Computed values

Crystal  Case  Theory  Remark  Initial-state O 1s binding-energy shift (relative to its element's mean in the defect-free film) [eV]  Initial-state O 1s binding-energy shift (relative to the same atom without the defect) [eV]
amorphous InGaZnO$_4$ cooled from the melt at 270 K/ps  O atom (bonded to 1 In, 1 Ga and 2 Zn; 3.48 Å from the defect) at interstitial H (charge +1; as a hydroxyl; nearest metals Ga at 2.5 Å, In at 2.7 Å, Zn at 3.0 Å, In at 3.2 Å and Ga at 3.6 Å)  DFT (r2SCAN)  not checked against measurements; a learned potential made the glass; without the cell's charged background, about 0.2 eV higher per unit of positive charge; with the core hole its sign may differ  0.36  0.15